Simulation summary

alpha-quartz silica (space group P3<sub>2</sub>21), B<sub>Si</sub> defect, charge +1, spin 1, about C2 symmetry, nucleus: O with 1 B at 1.41 Å and 1 Si at 1.66 Å, 2.2 Å from the atom with the most spin, mean of 2 alike by DFT-HSE06 (remark: a lower, rearranged state exists; HSE06, which gave the structure, may spread the hole too far) → ¹⁷O Fermi contact term -26.4 MHz, ¹⁷O dipolar hyperfine coupling T (A∥ = a<sub>iso</sub> + 2T) -26.7 MHz, quadrupolar coupling constant χ of oxygen-17 6.30 MHz, quadrupole asymmetry parameter 0.67, spin-up minus spin-down electron count in the atom's Voronoi cell 0.341 electrons, atomic s spin population ρ<sub>s</sub> (PAW sphere) 0.009 electrons
α-Al2O3 (space group R-3c), interstitial Fe, charge +3, spin 1/2, about Ci symmetry, nucleus: O with 4 Al at 1.85 to 1.97 Å, 3.27 Å from the atom with the most spin, mean of 2 alike by DD-PBE0 on HSE06 geometries → ¹⁷O Fermi contact term -1.01 MHz, ¹⁷O dipolar hyperfine coupling T (A∥ = a<sub>iso</sub> + 2T) -0.40 MHz, quadrupolar coupling constant χ of oxygen-17 2.54 MHz, spin-up minus spin-down electron count in the atom's Voronoi cell 0.000 electrons
monoclinic HfO2 (space group P21/c), Mn on Hf's site, charge +2, spin 5/2, about C1 symmetry, nucleus: O with 3 Hf at 2.05 to 2.12 Å, 5.23 Å from the atom with the most spin by DD-PBE0 on HSE06 geometries → ¹⁷O Fermi contact term -2.56 MHz, ¹⁷O dipolar hyperfine coupling T (A∥ = a<sub>iso</sub> + 2T) -3.22 MHz, quadrupolar coupling constant χ of oxygen-17 -0.84 MHz, spin-up minus spin-down electron count in the atom's Voronoi cell 0.093 electrons